Computed values

Task: estimate the AMSET (on r²SCAN's bands) result for CuBS<sub>2</sub> in No. 29 (wavelength: 355, thickness: 2000, diameter: 80, bias: 5, gap: HSE06, bands: semilocal).
Answer: electron mobility in the photodiode 436.2 cm²/(V s) and mobility μ<sub>p</sub> of holes in the photodiode material 185.9 cm²/(V s)

Task: estimate the AMSET (on r²SCAN's bands) result for orthorhombic lanthanum indium oxide (wavelength: 193, thickness: 2000, diameter: 80, bias: 5, gap: HSE06, bands: semilocal).
Answer: electron mobility in the photodiode 50.0 cm²/(V s) and mobility μ<sub>p</sub> of holes in the photodiode material 10.8 cm²/(V s)

Q: What does AMSET (on r²SCAN's bands) give for Ba<sub>3</sub>P<sub>2</sub>S<sub>8</sub> (barium tetrathiophosphate) in No. 14?
A: The electron mobility in the photodiode is 13.4 cm²/(V s) and the mobility μ<sub>p</sub> of holes in the photodiode material is 5.3 cm²/(V s).

Q: What does AMSET (on r²SCAN's bands) give for HfGe<sub>2</sub>N<sub>4</sub> in No. 166 (wavelength: 450, thickness: 2000, diameter: 50, bias: 3, gap: HSE06, bands: semilocal)?
A: The electron mobility in the photodiode is 293.6 cm²/(V s) and the mobility μ<sub>p</sub> of holes in the photodiode material is 50.5 cm²/(V s).

Task: estimate the AMSET (on r²SCAN's bands) result for MoO<sub>3</sub> (molybdic anhydride) in No. 4 (wavelength: 355, thickness: 2000, diameter: 50, bias: 3, gap: HSE06, bands: semilocal, shift: 0.29) (remark: with an input set by hand).
Answer: electron mobility in the photodiode 56.3 cm²/(V s) and mobility μ<sub>p</sub> of holes in the photodiode material 7.8 cm²/(V s)

Q: What does AMSET (on HSE06's bands) give for MgInAlSnSb4 in I-4 (wavelength: 850, thickness: 1000, diameter: 20, bias: 1, gap: HSE06, bands: hse06)?
A: The electron mobility in the photodiode is 5232.4 cm²/(V s) and the mobility μ<sub>p</sub> of holes in the photodiode material is 323.4 cm²/(V s).

Q: What does AMSET (on r²SCAN's bands) give for CaMgSnO<sub>4</sub> in No. 14 (wavelength: 193, thickness: 2000, diameter: 80, bias: 5, gap: HSE06, bands: semilocal)?
A: The electron mobility in the photodiode is 110.1 cm²/(V s) and the mobility μ<sub>p</sub> of holes in the photodiode material is 2.3 cm²/(V s).

Task: estimate the AMSET (on HSE06's bands) result for BaMgBiH in No. 129 (wavelength: 980, thickness: 1000, diameter: 20, bias: 1, gap: HSE06, bands: hse06).
Answer: electron mobility in the photodiode 52.2 cm²/(V s) and mobility μ<sub>p</sub> of holes in the photodiode material 68.0 cm²/(V s)

Q: What does AMSET (on r²SCAN's bands) give for ordered Ga<sub>0.5</sub>Al<sub>0.5</sub>N in No. 26 (wavelength: 193, thickness: 2000, diameter: 80, bias: 5, gap: HSE06, bands: semilocal)?
A: The electron mobility in the photodiode is 955.8 cm²/(V s) and the mobility μ<sub>p</sub> of holes in the photodiode material is 42.2 cm²/(V s).

Q: What does AMSET (on r²SCAN's bands) give for ordered Hg<sub>0.5</sub>Zn<sub>0.5</sub>Br<sub>2</sub> in No. 166 (wavelength: 355, thickness: 2000, diameter: 50, bias: 3, gap: HSE06, bands: semilocal)?
A: The electron mobility in the photodiode is 8.6 cm²/(V s) and the mobility μ<sub>p</sub> of holes in the photodiode material is 4.5 cm²/(V s).

Task: estimate the AMSET (on r²SCAN's bands) result for PdPS in Pbcn.
Answer: electron mobility in the photodiode 118.6 cm²/(V s) and mobility μ<sub>p</sub> of holes in the photodiode material 10.4 cm²/(V s)

Task: estimate the AMSET (on HSE06's bands) result for RbNbS<sub>2</sub> in No. 194 (wavelength: 850, thickness: 1500, diameter: 20, bias: 2, gap: HSE06, bands: hse06).
Answer: electron mobility in the photodiode 85.8 cm²/(V s) and mobility μ<sub>p</sub> of holes in the photodiode material 135.9 cm²/(V s)

Task: estimate the AMSET (on HSE06's bands) result for In<sub>2</sub>Al<sub>3</sub>BiSb<sub>4</sub> in No. 160 (wavelength: 940, thickness: 800, diameter: 10, bias: 2.8, gap: HSE06, bands: hse06).
Answer: electron mobility in the photodiode 4815.3 cm²/(V s) and mobility μ<sub>p</sub> of holes in the photodiode material 1298.3 cm²/(V s)

Q: What does AMSET (on r²SCAN's bands) give for CdGaAsS in No. 31 (wavelength: 530, thickness: 600, diameter: 10, bias: 0.5, gap: HSE06, bands: semilocal)?
A: The electron mobility in the photodiode is 1123.1 cm²/(V s) and the mobility μ<sub>p</sub> of holes in the photodiode material is 208.8 cm²/(V s).

Task: estimate the AMSET (on r²SCAN's bands) result for Sr<sub>2</sub>LaAlGe<sub>2</sub>O<sub>9</sub> in No. 156 (wavelength: 248, thickness: 2000, diameter: 50, bias: 3, gap: G0W0, bands: semilocal).
Answer: electron mobility in the photodiode 157.8 cm²/(V s) and mobility μ<sub>p</sub> of holes in the photodiode material 10.5 cm²/(V s)

Q: What does AMSET (on HSE06's bands) give for MgGa<sub>2</sub>Se<sub>4</sub> (magnesium gallium selenide) in No. 166 (wavelength: 850, thickness: 1000, diameter: 20, bias: 1, gap: HSE06, bands: hse06)?
A: The electron mobility in the photodiode is 364.9 cm²/(V s) and the mobility μ<sub>p</sub> of holes in the photodiode material is 22.5 cm²/(V s).

Q: What does AMSET (on r²SCAN's bands) give for YInS2 in R-3m (wavelength: 355, thickness: 2000, diameter: 50, bias: 3, gap: HSE06, bands: semilocal)?
A: The electron mobility in the photodiode is 7.9 cm²/(V s) and the mobility μ<sub>p</sub> of holes in the photodiode material is 38.2 cm²/(V s).

Task: estimate the AMSET (on r²SCAN's bands) result for Ca4MgAl10C10 in C2/m (wavelength: 405, thickness: 400, diameter: 20, bias: 0.8, gap: HSE06, bands: semilocal, shift: 0.094) (remark: with an input set by hand).
Answer: electron mobility in the photodiode 123.3 cm²/(V s) and mobility μ<sub>p</sub> of holes in the photodiode material 49.8 cm²/(V s)

Task: estimate the AMSET (on r²SCAN's bands) result for K<sub>2</sub>Sn<sub>2</sub>O<sub>3</sub> in No. 12.
Answer: electron mobility in the photodiode 51.0 cm²/(V s) and mobility μ<sub>p</sub> of holes in the photodiode material 128.5 cm²/(V s)

Task: estimate the AMSET (on r²SCAN's bands) result for CdSiO<sub>3</sub> (cadmium metasilicate) in No. 88 (wavelength: 248, thickness: 2000, diameter: 80, bias: 5, gap: HSE06, bands: semilocal).
Answer: electron mobility in the photodiode 70.1 cm²/(V s) and mobility μ<sub>p</sub> of holes in the photodiode material 4.7 cm²/(V s)

Task: estimate the AMSET (on r²SCAN's bands) result for Ge<sub>3</sub>O<sub>3</sub>N<sub>2</sub> in No. 55 (wavelength: 248, thickness: 2000, diameter: 50, bias: 3, gap: HSE06, bands: semilocal).
Answer: electron mobility in the photodiode 86.7 cm²/(V s) and mobility μ<sub>p</sub> of holes in the photodiode material 5.1 cm²/(V s)